transition state for gas-phase ligand exchange between GaF₃ and SiH₂Cl₂ to give GaHF₂ and SiHCl₂F, via the spin-singlet route | ωB97X-D3(BJ) | unsigned imaginary frequency νi: 115 1/cm | length of the additional Ga-Si bond between the two reactants: 2.76 angstrom | Ga–Si Mayer BO (additional inter-reactant bond): 0.19 | Hirshfeld charge of the first reactant fragment: -0.05 e
amorphous Si3N4 with 4.3 NH2 and 4.3 NH per nm², dichlorodimethylsilane adsorbed, 1.16 nm² cell | r²SCAN+rVV10 (remark: one patch of a glass that a learned potential made; the slab has a lower form) | d_min(Si_molecule–N_surface): 1.84 angstrom | d_min(Cl_molecule–H_surface): 2.40 angstrom | percentage elongation of the most stretched Si-Cl bond of the adsorbate: 15 % | adsorbate net charge from Bader analysis: -0.04 e
gaseous Ti(OMe)2, name: dimethoxotitanium | ωB97X-D3(BJ) | r(Ti-O) (center to ligand): 1.820 angstrom | O-Ti-O bond angle: 166 degrees
C11b-MoSi₂(110)/B1-TaN(111) (11 atomic planes, Ta-terminated)/C11b-MoSi₂(110) stack, bottom-up layer order, 3:7:3 surface meshes in the common cell, largest strain 3.3%, in-plane misorientation of close-packed rows 19° between layers 1 and 2 and 19° between layers 2 and 3 | RPBE (remark: the same calculation in r2SCAN missed its lab check; an idealized interface; a lower structure may exist) | work of adhesion, TaN and upper MoSi₂: 4.13 J/m²
amorphous-phase GeO₂, reaction Ge-O + H2O → Ge-OH + H-O of one molecule with one Ge-O bond, one representative site, d(Ge–O) = 1.75 Å, ∠Ge–O–Ge = 122°, attacked Ge bound to 4 O, leaving O to 2 Ge | transition-state theory on r²SCAN+rVV10 (remark: not checked against measurements; a learned potential made the glass; other bonds change too; may be several orders of magnitude too high; the attacked bond doesn't fully break; no tunnelling or back reaction) | common logarithm of the rate per bond in s⁻¹ at sorption equilibrium with 1 bar of gas at 25 °C: -8.1
CoCp(CO)2 adsorbed on dried amorphous SiO2, with strained, exposed Si and 1.4 free OH per nm², coverage 0.69 per nm², intact | RPBE-D3//r²SCAN+rVV10 (remark: the same calculation in r2SCAN+rVV10 missed its lab check; one small patch, and a learned potential made the glass; the surface is metastable, as it has a lower form; at best metastable, as a reacted form is lower in r2SCAN+rVV10) | E_ads (negative for stable adsorption): -0.77 eV
Cl/Si(100)-(2×1) (two Cl per dimer, one on each atom), one impact of a neutral 35 eV Ar atom, incident along the normal, aimed at a point 0.1 Å from the highest atom, which is Cl, on a line that passes 0.10 Å from Cl 1.9 Å above the top and 0.67 Å from Si at the top, slab at 0 K, depths below the host's highest atom, negative above it | r²SCAN molecular dynamics (remark: one trajectory, not a mean) | distance from the projectile to the nearest atom at 1 fs: 3.68 angstrom | distance from the projectile to the nearest atom at 6 fs: 3.03 angstrom | distance from the projectile to the nearest atom at 11 fs: 2.38 angstrom | distance from the projectile to the nearest atom at 16.2 fs: 1.78 angstrom | distance from the projectile to the nearest atom at 21.4 fs: 1.47 angstrom | distance from the projectile to the nearest atom at 26 fs: 1.67 angstrom
intermediate in the aqueous oxidation of the Si-Sb bond of SiH2(OH)-SbH2 (a cluster model of antimony-doped silicon) by HO2⁻, 3 further explicit waters, etchant at 1 mol/L, multistep oxidation; at this point: adduct | ωB97M-V/SMD//B3LYP-D4 | Si-Sb Wiberg bond order (bond to the leaving group): 0.59 | IAO atomic charge at the Si centre: 1.11 e | IAO partial charge of the leaving antimony atom: -0.25 e
Ta(cyclo[CCHCHCHCH])(CO)₄* dissociation on Si-terminated TaSi₂(10-12) (forming Ta(CO)₄* + cyclo[CCHCHCHCH]*) | harmonic transition-state theory on rev-vdW-DF2 (remark: this method missed its lab check on barriers; the surface itself rearranges; the barrier may be far too high, as the path may not begin at the reactant's lowest pose) | log10 of the forward rate constant in s⁻¹ at 200 °C: 5.6 | log10 of the forward rate constant in s⁻¹ at 300 °C: 7.5 | log10 of the forward rate constant in s⁻¹ at 400 °C: 8.7 | base-10 logarithm of the per-site reverse rate constant in s⁻¹ at 300 °C and unit coverages: 2.1
the aqueous cleavage of the Si-O bond of Si(OH)2-O in the ring Si(OH)2O(SiH2O) (a cluster model of strained SiO2) by HF with H3O⁺, 3 further explicit waters, etchant at 1 mol/L, its parts already together, an alternative to the lowest path found, associative path | ωB97M-V/C-PCM//B3LYP-D4 (remark: this method missed its lab check; a structure keeps a stray imaginary mode) | ΔG‡(25 °C, largest rise from reactants or any earlier minimum): 46.9 kJ/mol
AsHF⁻(g) → AsH(g) + F⁻(g) | ωB97M-V//ωB97X-D3(BJ) (remark: not checked against measurements) | D(0 K): 2.11 eV
amorphous HfO₂ with 6.7 OH groups/nm², F atom (bonded to Si; accepting an H bond from O; one of 2 alike) of intact adsorbed SiF4, adsorbed at an areal density of 0.84/nm² | r²SCAN ΔSCF on r²SCAN+rVV10 geometries (remark: not checked against measurements; one small patch, and a learned potential made the glass) | F 1s binding energy shift relative to F bonded to Si in gas-phase SiF₄: -4.65 eV | initial-state contribution to the F 1s core-level shift relative to F bonded to Si in gas-phase SiF₄: -2.90 eV | final-state effect on the F 1s core-electron binding energy shift from F bonded to Si in gaseous SiF₄: -1.75 eV
AlN(10-10) (clean surface), C atom (in CH3; bonded to 3 H, and to Al of the surface) of reacted AlMe2Cl (split into CH3AlCl (on Al and N) and CH3 (on Al)), adsorbed at an areal density of 1.08/nm² | PBEsol ΔSCF on r²SCAN+rVV10 geometries (remark: its lab check passed, but had no case like this; other products may be lower) | C 1s binding energy (referenced to the vacuum level of the adsorbate-free surface, calibrated to one measured line): 287.63 eV
wurtzite GaN in P63mc, Zn on Ga's site, charge 0, spin 1/2, about Cs symmetry, nucleus: Ga with 4 N at 1.92 to 1.96 Å, 3.28 Å from the atom with the most spin | r²SCAN on HSE06 geometries (remark: the isotropic part lacks core polarization; in a test radical the isotropic part was over 25% off the all-electron value) | A_iso(⁶⁹Ga): -18.7 MHz | ⁶⁹Ga anisotropic hyperfine parameter b (A∥ = a + 2b): 1.53 MHz
asymmetric 52.2° grain boundary (5 -11 3)/(-5 -9 7) (Σ31) in L12 Al3Sc | r2SCAN | largest-hole radius (distance to nearest atomic nucleus): 2.39 angstrom
one Co atom on suspended single-layer 1H-MoTe₂ containing one Mo vacancy | RPBE on r²SCAN+rVV10 geometries (remark: the same calculation in r2SCAN+rVV10 missed its lab check) | depth of the deepest binding site below the free-atom energy (positive if bound): 6.23 eV | lowest-energy-site energy with respect to an adatom on the pristine monolayer: -4.60 eV
gas-phase dissociation BMe3(NCMe) → BMe3 + MeCN, NCMe: acetonitrile | PBE0-D3(BJ)//ωB97X-D3(BJ) (remark: not checked against measurements) | D_0: 0.21 eV
clean a-InGaZnO₄, etch step *Ga + *OH + HCl(g) → *Ga-Cl + H2O(g) (HCl turning OH into H2O, with its Cl going to Ga; once the site has reacted with 1 HCl), 1.16 nm² supercell | RPBE//r²SCAN+rVV10 (remark: not checked against measurements; one patch of a glass that a learned potential made; other bonds change too) | ΔE_rxn (separated reactants → separated products, most favourable site found): -0.60 eV
Mo₃Al in Pm-3n, random distribution of Mo on the Al sublattice, concentration 25% on the aluminum sublattice, 6.2 per 100 sites overall | PBEsol | atomic RMSD from ideal lattice sites: 0.02 angstrom | largest principal strain against the perfect crystal at equal volume (in any cell, uncertain by up to 2 points): 0.1 %
the aqueous conversion of [Hg(C5H7O2)(H2O)]⁺ (linear, singlet, ligand bound by 1 C) to [Hg(C5H7O2)(H2O)2]⁺ (T-shaped, singlet, ligand bound by 1 C), balanced by liquid water; ligand, in any protonation state: acetylacetonate | LC-ωPBE-D3(BJ)/SMD//B3LYP-D4 with no outer waters (remark: not checked against measurements) | standard ΔG at 25 °C: 8.4 kJ/mol
bare InP(110), C atom (bonded to 3 H and C) of intact adsorbed acetic acid, coverage 0.68 per nm² | PBEsol ΔSCF on r²SCAN+rVV10 geometries (remark: its lab check passed, but had no case like this) | C 1s binding energy (referenced to the vacuum level of the adsorbate-free surface, calibrated to one measured line): 290.68 eV
gas-phase reaction Zn(OtBu)2 + H2O → Zn(OH)(OtBu) + tBuOH | transition-state theory on ωB97M-V//PBE0-D3(BJ) (remark: not checked against measurements; the saddle lies below the separated products; the reactants first form a complex; the barrier from the reactants' complex may be much higher) | log10 of the pseudo-first-order rate constant in s⁻¹ at 100 Pa of co-reactant and 200 °C: 4.2 | log10 of the pseudo-first-order rate constant in s⁻¹ at 100 Pa of co-reactant and 300 °C: 3.8 | log10 of the pseudo-first-order rate constant in s⁻¹ at 100 Pa of co-reactant and 400 °C: 3.5
gaseous InMe(NH2)2, name: diamido(methyl)indium | ωB97M-V without VV10//ωB97X-D3(BJ) (remark: not checked against measurements) | static isotropic electronic polarizability α_iso: 10.2 Å3
nitrided SiO₂ on the 4H-SiC{0001} faces, Si atom (bonded to 1 H at 1.75 Å and 3 C at 1.82 to 1.86 Å; bonded to the added H; 6.0 Å into the 4H-SiC from the interface at the Si face (0001) of 4H-SiC) at interstitial H (charge +1; 4.5 Å into the 4H-SiC from the interface at the Si face (0001) of 4H-SiC) in a stack | PBEsol ΔSCF on HSE06 geometries (remark: atoms' shifts narrowly missed their lab check; one small model of the interface; the frozen core made Si's shifts 12% too large in test molecules) | ΔBE (Si 2p, same atom, with defect minus without): 0.99 eV | Si 2p ΔBE, initial-state part (with defect minus without, same atom): 1.08 eV | core-hole screening contribution to the Si 2p shift with respect to the same atom in the absence of the defect: -0.09 eV
clean α-Al₂O₃(0001) surface, ordered monolayer of the sulfonic acid C18H38O3S (R-SO3H → RSO3* + H*, R = octadecyl, H* on a surface anion), 3.41 molecules per square nanometre, with 2 in the computational cell | r²SCAN+rVV10 on rev-vdW-DF2 geometries (remark: this kind of calculation missed its lab check; such changes were mostly too negative) | coating-induced vacuum level shift without band bending: -0.05 eV
near-interface Si vacancy in SiO₂/Si₀.₇₅Ge₀.₂₅(001) with the Si₀.₇₅Ge₀.₂₅ strained to match Si, z = 8.9 Å into Si₀.₇₅Ge₀.₂₅, with z = 0 at interface 2, site surrounded by 1 Ge and 3 Si nearest neighbours | HSE06 (remark: one site in one model) | net spin moment of the cell at charge +2: 0.00 Bohr magnetons | d_min(Si-Ge) across the vacancy, q = +2: 3.10 angstrom
gaseous Ru(chd)(CO)3, 10 Pa in 100 Pa of N2, chd: 1,3-cyclohexadiene | unimolecular rate theory on ωB97M-V//PBE0-D3(BJ) (remark: this method missed its lab check on main-group rates; faster routes may be missing) | common logarithm of the upper bound to the total one-step unimolecular thermal decomposition rate in s⁻¹ at 100 °C: -3.8 | common logarithm of the upper bound to the total one-step unimolecular thermal decomposition rate in s⁻¹ at 200 °C: 0.9 | common logarithm of the upper bound to the total one-step unimolecular thermal decomposition rate in s⁻¹ at 300 °C: 4.0 | common logarithm of the upper bound to the total one-step unimolecular thermal decomposition rate in s⁻¹ at 400 °C: 5.7 | T(k_tot,upper = 0.01 s⁻¹) for one-step unimolecular decomposition: 130 °C
gas-phase dissociation RhCp(CO)(OH2)⁺ → RhCp(OH2)⁺ + CO | ωB97M-V//ωB97X-D3(BJ) (remark: not checked against measurements) | D(0 K): 1.52 eV
H-covered Si(001)-2×1, with one Ge atom just under the site, reaction SiCl2(g) + H* → SiHCl2* (insertion in a surface bond) at a surface Si atom, 2.36 nm² cell | transition-state theory on r²SCAN+rVV10 (remark: not checked against measurements) | log10 k_ads→TS (k in s⁻¹) at 800 °C: 9.7 | log10 k_ads→TS (k in s⁻¹) at 1000 °C: 10.1
bare W(110) slab, MoF6 adsorbed on a full inhibitor layer of 3-hexyne (bound by hexyne → C6H9* + ½ H2; 3.4 per nm²), surface cell area 1.48 nm² | r²SCAN+rVV10 (remark: the adsorbed precursor is ionized, so this holds only at about one per cell) | closest approach of the molecule's F to any inhibitor H atom: 2.32 angstrom | precursor Mo height relative to the top of the undisturbed layer (highest heavy atom): 2.3 angstrom | adsorbate net charge from Bader analysis: -0.71 e
HfF₄(100), reaction Hf* + 4 F* + SiH4(g) → Hf vacancy + HfHF3(g) + SiH3F(g) at a top Hf atom (originally bonded to 6 F), 1.52 nm² supercell | r²SCAN+rVV10 (remark: this method missed its lab check on which materials etch) | overall reaction energy per removed atom: 4.65 eV
the reaction Mo(NH)F6* → MoF6* + NH* on Mo/N-terminated β-Mo2N(001) | harmonic transition-state theory on r²SCAN+rVV10//rev-vdW-DF2 (remark: the same calculation in rev-vdW-DF2 missed its lab check on barriers; may include the slab's own magnetism) | log10 of the forward rate constant in s⁻¹ at 200 °C: 6.1 | log10 of the forward rate constant in s⁻¹ at 300 °C: 7.1 | log10 of the forward rate constant in s⁻¹ at 400 °C: 7.8 | base-10 logarithm of the per-site reverse rate constant in s⁻¹ at 300 °C and unit coverages: -3.9